Calculated properties

crystal; case; theory; remark; segregation energy from a substitutional site in bulk NiSi2 (negative if bound) (most stable site) [eV]
substitutional Cl on the Si sublattice at the Σ5 (310)/[001] STGB in fluorite NiSi2; one solute atom per 0.92 nm²; DFT (PBEsol); "not checked against measurements; the solute relaxes over 1 Å off that site"; -1.45